DFT results

Zn replacing Si in zinc blende Si₀.₅Ge₀.₅ (space group F4̄3m, no. 216) (an ordered alloy, charge -1, spin 1/2, about Cs symmetry, nucleus: Ge with 4 Si at 2.40 to 2.41 Å, 3.89 Å from the atom with the most spin, mean of 2 alike) was studied in r²SCAN on HSE06 geometries (remark: probably depends on the cell's size), where its Voronoi spin population of the atom equals 0.028 electrons.

Within DD-PBE0 on HSE06 geometries, vanadium replacing Hf in zircon-type hafnium orthosilicate (charge -1, spin 1, about Cs symmetry, nucleus: V with 7 O at 2.01 to 2.28 Å, part of the defect and with the most spin) is found to have a Voronoi spin population of the atom of 1.898 electrons.

A complex of N on a lattice site and C on a lattice site in diamond-cubic germanium (space group Fd3̄m, no. 227) (at the measured lattice, charge -2, spin 1/2, about C1 symmetry, nucleus: Ge with 3 Ge at 2.49 to 2.53 Å, with the most spin) was studied in HSE06 (remark: probably depends on the cell's size), where its Voronoi spin population of the atom equals 0.204 electrons, its s-orbital spin population in the atom's PAW sphere equals 0.056 electrons and its spin-up minus spin-down p occupation in the atom's PAW sphere equals 0.079 electrons.

Within DD-PBE0 on HSE06 geometries, Al on Si's site next to Au on Si's site in diamond cubic Si (space group Fd-3m) (charge 0, spin 1, about C3v symmetry, nucleus: Au with 3 Si at 2.42 Å and 1 Al at 2.56 Å, part of the defect and with the most spin) (remark: the ground state is unsure) is found to have a Voronoi spin population of the atom of 0.286 electrons.

Within r²SCAN on HSE06 geometries, La on Al's site next to a vacancy of O in α-Al2O3 (space group R-3c) (charge -1, spin 1/2, about C1 symmetry, nucleus: La with 9 O at 2.21 to 3.03 Å, part of the defect and with the most spin) is found to have a Voronoi spin population of the atom of 0.346 electrons.

Re replacing Zn in wurtzite zinc(II) oxide (charge +3, spin 1, about C3v symmetry, nucleus: Re with 5 O at 1.86 to 2.10 Å, part of the defect and with the most spin) was studied in r²SCAN on HSE06 geometries, where its Voronoi spin population of the atom equals 1.426 electrons.

Within PBEsol on HSE06 geometries, W on Hf's site in HfO2 (space group Pca21) (charge +1, spin 1/2, about C1 symmetry, nucleus: W with 7 O at 1.93 to 2.20 Å, part of the defect and with the most spin) (remark: the electron may be partly the host's own) is found to have a Voronoi spin population of the atom of 0.691 electrons.

Within r²SCAN on HSE06 geometries, Au replacing Al in wurtzite aluminium nitride (space group P6₃mc, no. 186) (charge +1, spin 3/2, about C3v symmetry, nucleus: Au with 4 N at 2.11 to 2.12 Å, part of the defect and with the most spin) is found to have a Voronoi spin population of the atom of 0.808 electrons.

An Ir interstitial in ZB gallium(III) arsenide (charge +2, spin 1/2, about Cs symmetry, nucleus: Ga with 1 Ir at 2.43 Å, 3 As at 2.66 to 2.74 Å and 3 Ga at 2.67 to 2.70 Å, part of the defect, 2.43 Å from the atom with the most spin) was studied in HSE06, where its Voronoi spin population of the atom equals 0.001 electrons, its s-orbital spin population in the atom's PAW sphere equals -0.003 electrons and its spin-up minus spin-down p occupation in the atom's PAW sphere equals 0.002 electrons.

Hg on Si's site in 4H-SiC (space group P63mc) (4H polytype, charge -1, spin 1/2, on the hexagonal site of Si, about C1 symmetry, nucleus: Si with 4 C at 1.85 to 1.89 Å, 1.85 Å from the atom with the most spin) was studied in HSE06, where its Voronoi spin population of the atom equals 0.010 electrons, its s-orbital spin population in the atom's PAW sphere equals -0.003 electrons, its spin-up minus spin-down p occupation in the atom's PAW sphere equals -0.004 electrons and its d-projected spin magnetization within the atom's PAW sphere equals 0.011 electrons.

Within HSE06, Cu replacing Ga in cubic gallium(III) phosphide (charge -1, spin 1/2, about C1 symmetry, nucleus: P with 1 Cu at 2.29 Å and 3 Ga at 2.33 to 2.36 Å, 2.29 Å from the atom with the most spin) is found to have a Voronoi spin population of the atom of 0.108 electrons, a s-orbital spin population in the atom's PAW sphere of 0.006 electrons and a spin-up minus spin-down p occupation in the atom's PAW sphere of 0.061 electrons.

Within PBEsol on HSE06 geometries, Ir replacing Zr in m-zirconium oxide (charge 0, spin 1/2, about C1 symmetry, nucleus: Zr with 7 O at 2.05 to 2.26 Å, 3.2 Å from the atom with the most spin) is found to have a Voronoi spin population of the atom of 0.004 electrons.

A complex of Ge replacing La and Ge replacing La in hexagonal lanthanum(III) oxide (space group P3̄m1, no. 164) (charge +1, spin 1/2, about C1 symmetry, nucleus: La with 7 O at 2.31 to 3.03 Å, 4.89 Å from the atom with the most spin) was studied in r²SCAN on HSE06 geometries (remark: this charge is never the stable one), where its Voronoi spin population of the atom equals 0.005 electrons.

Within r²SCAN on HSE06 geometries, Ge on C's site next to a vacancy of C in C (space group Fd-3m) (charge -1, spin 1/2, about C2h symmetry, nucleus: C with 4 C at 1.52 to 1.56 Å, 1.52 Å from the atom with the most spin, mean of 4 alike) is found to have a Voronoi spin population of the atom of 0.005 electrons.

Within HSE06, a complex of a Cu interstitial and S replacing O in alpha-quartz silicon dioxide (charge 0, spin 1/2, about C1 symmetry, nucleus: Cu with 2 O at 2.15 to 2.22 Å, 1 S at 2.22 Å and 1 Si at 2.26 Å, part of the defect and with the most spin) (remark: this charge is never the stable one) is found to have a Voronoi spin population of the atom of 0.308 electrons, a s-orbital spin population in the atom's PAW sphere of 0.050 electrons, a spin-up minus spin-down p occupation in the atom's PAW sphere of 0.037 electrons and a d-projected spin magnetization within the atom's PAW sphere of 0.061 electrons.

Within PBEsol on HSE06 geometries, Mg on Hf's site next to Ta on Hf's site in HfZrO4 (space group Pc) (polar orthorhombic phase, Hf and Zr in alternate (001) planes, charge -2, spin 1/2, about C1 symmetry, nucleus: Ta with 7 O at 2.01 to 2.31 Å, part of the defect and with the most spin) is found to have a Voronoi spin population of the atom of 0.536 electrons.